DFT results

| Crystal | Symmetry | Theory | Result | experiment |
|---|---|---|---|---|
| Bi3O4 | P1, triclinic | r2SCAN+rVV10 | density 9.14 g cm⁻³; ΔE vs. competing phases 43 meV atom⁻¹; cohesive energy 3.96 eV/atom; DOS at the Fermi level 0.03 per eV per atom | - |
| La3ScGe3 | Pbam, orthorhombic | r2SCAN | density 5.96 g cm⁻³; ΔE vs. competing phases 63 meV atom⁻¹; cohesive energy 4.83 eV/atom; DOS at the Fermi level 0.33 per eV per atom | - |
| B1 BaS | - | r2SCAN | density 4.24 g cm⁻³; ΔE vs. competing phases -330 meV atom⁻¹; cohesive energy 4.92 eV/atom | density 4.3 g/cm³ (cubic, 293 K), cohesive energy 4.7 eV per atom (from formation heats) |
| Pb5Ti6SnO18 | C2/m, monoclinic | r2SCAN+rVV10 | density 6.67 g cm⁻³; ΔE vs. competing phases 28 meV atom⁻¹; cohesive energy 5.90 eV/atom | - |
| Cu2Hg2SnSe5 | P21212 | r2SCAN+rVV10 | density 6.89 g cm⁻³; ΔE vs. competing phases 13 meV atom⁻¹; cohesive energy 2.97 eV/atom; DOS at the Fermi level 0.01 per eV per atom | - |
| Cu2Ga5O2N | P21/c, monoclinic | r2SCAN | density 6.23 g cm⁻³; ΔE vs. competing phases 88 meV atom⁻¹; cohesive energy 4.04 eV/atom; DOS at the Fermi level 0.12 per eV per atom | - |
| Pt3AgO | Pm | r2SCAN | density 16.02 g cm⁻³; ΔE vs. competing phases 45 meV atom⁻¹; cohesive energy 4.74 eV/atom; DOS at the Fermi level 0.71 per eV per atom | - |
| B2TeS2 | P21/m | r2SCAN+rVV10 | density 3.90 g cm⁻³; ΔE vs. competing phases 33 meV atom⁻¹; cohesive energy 4.61 eV/atom; DOS at the Fermi level 0.08 per eV per atom | - |
| TiWO4 | P21, monoclinic | r2SCAN | density 7.55 g cm⁻³; ΔE vs. competing phases 98 meV atom⁻¹; cohesive energy 6.62 eV/atom; DOS at the Fermi level 0.06 per eV per atom | - |
| RbTiCdAs2 | P4222, tetragonal | r2SCAN | density 4.72 g cm⁻³; ΔE vs. competing phases 58 meV atom⁻¹; cohesive energy 3.14 eV/atom; DOS at the Fermi level 0.04 per eV per atom | - |
| Mg4VO5 | C2/c, monoclinic | r2SCAN+U | density 4.01 g cm⁻³; ΔE vs. competing phases 3 meV atom⁻¹ | - |
| YBiIrSe5 | C2/m | r2SCAN+rVV10 | density 7.81 g cm⁻³; ΔE vs. competing phases 110 meV atom⁻¹; cohesive energy 4.37 eV/atom | - |
| SrCu2Sn2Bi4 | P1 | r2SCAN | density 7.95 g cm⁻³; ΔE vs. competing phases 35 meV atom⁻¹; cohesive energy 3.00 eV/atom; DOS at the Fermi level 0.19 per eV per atom | - |
| SrCu2F6 | C2/m, monoclinic | r2SCAN | density 4.24 g cm⁻³; ΔE vs. competing phases 41 meV atom⁻¹; cohesive energy 4.26 eV/atom | - |
| BaWC2 | P1, triclinic | r2SCAN+rVV10 | density 7.62 g cm⁻³; ΔE vs. competing phases 210 meV atom⁻¹; cohesive energy 6.46 eV/atom; DOS at the Fermi level 0.29 per eV per atom | - |
| Al3TiO5N | P1, triclinic | r2SCAN | density 4.08 g cm⁻³; ΔE vs. competing phases 109 meV atom⁻¹; cohesive energy 6.37 eV/atom | - |